First-principles data

Within RPBE, a neutral vacant Al site (Va(Al)) (14-fold site) in IrCo2Ni3Al6 (I4/mmm) (supercell size: 24 atoms) is found to have a DOS near E_F (about ±0.4 eV) of 0.501 states/eV per atom and a spin polarization P close to the Fermi level of -1.00 %. A slab cut parallel to the (111) plane of Nb (t ≈ 10 Å, outermost Nb atoms replaced with Au) was studied in DFT-PBEsol (remark: doubtful), where its DOS near E_F (about ±0.2 eV) equals 0.959 states/eV per atom. Within DFT-PBE, a (010)-oriented surface of CoFe (P21/m) (d_slab = 8.0 Å) is found to have a net magnetic moment μ of 2.3 μ_B/atom. Au-site Hg (Hg(Au)) in Li2AuCd (Fm-3m) (Hg doping level: 12.5%) was studied in DFT-r2SCAN (remark: doubtful), where its ⟨d⟩ from the doped site to its 8 NNs equals 2.780 angstrom. Within PBE+D3, Al6As5P (Cm) (remark: doubtful: it includes the strain energy of another functional's geometry) is found to have a formation energy from the elements of -0.5 eV atom⁻¹. Within DFT-PBEsol, a neutral vacant As site (Va(As)) (next to 1 Al and 3 Ga) in Ga2AlAs3 (Cm) (30-atom simulation cell, -1% equibiaxial strain parallel to (001)) is found to have a mean radial displacement of the defect's first coordination shell (positive outward) of -0.363 angstrom and a maximum displacement of a host atom from its unrelaxed position of 0.477 angstrom. A (001)-oriented surface of MgC2 (I4/mmm) (d_slab = 11.3 Å) was studied in DFT-PBE, where its E_vac − E_CBM equals 4.4 eV. Within DFT-PBEsol, a neutral vacancy (Va(Ge)) (site 2 of 2) in 4H-Ge (supercell size: 32 atoms) is found to have a mean radial displacement of the defect's first coordination shell (positive outward) of -0.310 angstrom and a maximum displacement of a host atom from its unrelaxed position of 0.336 angstrom. Within DFT-r2SCAN, the (100) surface of MgBi2O6 (P42/mnm) (4.9 Å film) is found to have an E_vac − E_CBM of 7.0 eV. Within HSE06@PBE, a (110)-oriented surface of zinc-blende MgSe (d_slab = 8.4 Å) is found to have an E_vac − E_CBM of 3.2 eV. The (100) surface of MgZnF4 (P-421m) (4.7 Å film) was studied in SevenNet-0 (machine-learned potential), where its surface energy γ equals 0.6 J/m². Within rev-vdW-DF2, PtPdSe2S2 (Pc) (remark: doubtful: the result may have an error that comes from the set-up or the analysis) is found to have an avg. interlayer spacing of 7.818 angstrom.